- C dangling bond with three Si neighbors and an added F atom near the 4H-SiC(11-20)/SiO2 interface, 0.9 Å deep in the 4H-SiC, measured from interface 1: HSE06 (remark: one site in one model; the site was built around H, so may be tight; a lower structure may be missing; not checked against measurements) passivation energy E_pass vs. F2 molecules at E_F = E_v + E_g/2 of 4H-SiC (exothermic if negative) -2.85 eV, passivation reaction energy (negative if exothermic) from HF, releasing 1/2 H2 (Fermi level at mid-gap of 4H-SiC) 0.06 eV
- oxygen-vacancy–fluorine complex near the interface of an amorphous Al2O3 film on amorphous InGaZnO4, 0.6 Å into the a-Al2O3 from interface 1: HISS (remark: one site in one model; a lower structure may be missing; not checked against measurements) ΔE of the passivation reaction with F2 molecules as reference, E_F = midgap of a-InGaZnO4 (ΔE < 0 exothermic) -2.69 eV, reaction energy of passivation by HF with release of 1/2 H2, Fermi level at midgap of amorphous InGaZnO4 (negative = exothermic) 0.35 eV
- an O vacancy with added 2 F near the interface of amorphous SiO2 on amorphous InGaZnO4, 0.7 Å into the amorphous InGaZnO4 from interface 2: r2SCAN (remark: one site in one model; a lower structure may be missing; not checked against measurements) ΔE of the passivation reaction with F2 molecules as reference, E_F = midgap of a-InGaZnO4 (ΔE < 0 exothermic) -6.04 eV, passivation energy, 2 HF in and H2 out, exothermic < 0, Fermi level at amorphous InGaZnO4 mid-gap -0.40 eV
- an O vacancy with added F near the interface of amorphous HfO2 on amorphous In3GaZn2O8, 0.1 Å into the amorphous HfO2 from interface 1: HISS (remark: one site in one model; a lower structure may be missing; not checked against measurements) ΔE of the passivation reaction with F2 molecules as reference, E_F = midgap of a-In3GaZn2O8 (ΔE < 0 exothermic) -2.68 eV, reaction energy of passivation by HF with release of 1/2 H2, Fermi level at midgap of amorphous In3GaZn2O8 (negative = exothermic) 0.36 eV
- an O vacancy with added 2 F near the interface of amorphous Al2O3 on amorphous In3GaZn2O8, 0.4 Å into the amorphous Al2O3 from interface 2: r2SCAN (remark: one site in one model; a nearby site is lower; a lower state of another sort isn't counted; includes a wider rearrangement of the stack; a lower structure may be missing; not checked against measurements) ΔE of the passivation reaction with F2 molecules as reference, E_F = midgap of a-In3GaZn2O8 (ΔE < 0 exothermic) -6.85 eV, passivation energy, 2 HF in and H2 out, exothermic < 0, Fermi level at amorphous In3GaZn2O8 mid-gap -1.22 eV
- SiO2 on (001) silicon (model 3), Si dangling bond (backed by three Si, a centre of the Pb family) with added F near the interface, located in Si, interface 1 at a distance of 0.9 Å: HISS (remark: one site in one model; the site was built around H, so may be tight; a lower structure may be missing; not checked against measurements) ΔE_rxn for passivation (ref. molecular F2, E_F at Si midgap, neg. = exothermic) -5.07 eV, passivation energy with HF, releasing 1/2 H2 (negative if exothermic, Fermi level at Si midgap) -2.03 eV
- oxygen-vacancy–fluorine complex near the interface of an amorphous HfO2 film on amorphous InGa3Zn2O8, 1.4 Å into the a-InGa3Zn2O8 from interface 1: HSE06 (remark: one site in one model; includes a wider rearrangement of the stack; a lower structure may be missing; not checked against measurements) ΔE of the passivation reaction with F2 molecules as reference, E_F = midgap of a-InGa3Zn2O8 (ΔE < 0 exothermic) -1.81 eV, reaction energy of passivation by HF with release of 1/2 H2, Fermi level at midgap of amorphous InGa3Zn2O8 (negative = exothermic) 1.10 eV
- oxygen-vacancy–fluorine complex near the interface of an amorphous HfO2 film on amorphous InGaZn4O7, 0.6 Å into the a-InGaZn4O7 from interface 1: HISS (remark: one site in one model; a nearby site is lower; a lower state of another sort isn't counted; includes a wider rearrangement of the stack; a lower structure may be missing; not checked against measurements) ΔE of the passivation reaction with F2 molecules as reference, E_F = midgap of a-InGaZn4O7 (ΔE < 0 exothermic) -3.23 eV, reaction energy of passivation by HF with release of 1/2 H2, Fermi level at midgap of amorphous InGaZn4O7 (negative = exothermic) -0.19 eV
- Si dangling bond (backed by two Si and one O) with added F near the interface of HfO2/SiO2 on Si(001), distance from interface 4 0.5 Å, within Si, underside (001) face adjoining SiO2: HSE06 (remark: one site in one model; the site was built around H, so may be tight; a lower structure may be missing; not checked against measurements) ΔE_rxn for passivation (ref. molecular F2, E_F at Si midgap, neg. = exothermic) -5.45 eV, passivation energy with HF, releasing 1/2 H2 (negative if exothermic, Fermi level at Si midgap) -2.54 eV
- oxygen-vacancy–fluorine complex near the interface of an amorphous HfO2 film on amorphous InGaZnO4, 2.4 Å into the a-InGaZnO4 from interface 1: HISS (remark: one site in one model; includes a wider rearrangement of the stack; a lower structure may be missing; not checked against measurements) ΔE of the passivation reaction with F2 molecules as reference, E_F = midgap of a-InGaZnO4 (ΔE < 0 exothermic) -2.34 eV, reaction energy of passivation by HF with release of 1/2 H2, Fermi level at midgap of amorphous InGaZnO4 (negative = exothermic) 0.70 eV
- complex of one oxygen vacancy and 2 fluorine atoms near the a-Al2O3/a-SiO2 interface, 1.2 Å into the a-Al2O3 from interface 1: r2SCAN (remark: one site in one model; a nearby site is lower; a lower state of another sort isn't counted; includes a wider rearrangement of the stack; a lower structure may be missing; not checked against measurements) ΔE of the passivation reaction with F2 molecules as reference, E_F = midgap of a-Al2O3 (ΔE < 0 exothermic) -10.74 eV, passivation energy, 2 HF in and H2 out, exothermic < 0, Fermi level at amorphous Al2O3 mid-gap -5.10 eV
- an N vacancy with added F near the interface of Al2O3 on GaN(0001), 1.5 Å into the GaN from interface 1, the Ga face, (0001), of GaN against Al2O3: HSE06 (remark: one site in one model; the defect moves or rebonds away from this site; includes a wider rearrangement of the stack; not checked against measurements) final-minus-initial energy of the passivation reaction, exchanging atoms with molecular F2, at E_F = E_v + E_g/2 of GaN -3.05 eV, passivation reaction energy (negative if exothermic) from HF, releasing 1/2 H2 (Fermi level at mid-gap of GaN) -0.14 eV
- an O vacancy with added 2 F near the interface of amorphous Al2O3 on amorphous InGaZn4O7, 0.7 Å into the amorphous Al2O3 from interface 1: HSE06 (remark: one site in one model; includes a wider rearrangement of the stack; a lower structure may be missing; not checked against measurements) ΔE of the passivation reaction with F2 molecules as reference, E_F = midgap of a-InGaZn4O7 (ΔE < 0 exothermic) -4.91 eV, passivation energy, 2 HF in and H2 out, exothermic < 0, Fermi level at amorphous InGaZn4O7 mid-gap 0.90 eV
- regular As-As bond with added F near the interface of Al2O3 on As-terminated In0.5Ga0.5As(001), in the In0.5Ga0.5As, 1.2 Å away from interface 1 with Al2O3, top (001) face, arsenic termination: HISS (remark: one site in one model; the passivant doesn't stay bonded at the defect; includes a wider rearrangement of the stack; not checked against measurements) final-minus-initial energy of the passivation reaction, exchanging atoms with molecular F2, at E_F = E_v + E_g/2 of In0.5Ga0.5As -4.61 eV, passivation reaction energy (negative if exothermic) from HF, releasing 1/2 H2 (Fermi level at mid-gap of In0.5Ga0.5As) -1.57 eV
- N vacancy with added F near the interface of SiO2 on the polar faces of GaN, 1.3 Å into the GaN from its (0001) gallium-face interface with SiO2 (interface 1): HISS (remark: one site in one model; the defect moves or rebonds away from this site; includes a wider rearrangement of the stack; its rebonding leaves an atom further out short of a bond; its depth differs with its charge; not checked against measurements) final-minus-initial energy of the passivation reaction, exchanging atoms with molecular F2, at E_F = E_v + E_g/2 of GaN -3.49 eV, passivation reaction energy (negative if exothermic) from HF, releasing 1/2 H2 (Fermi level at mid-gap of GaN) -0.45 eV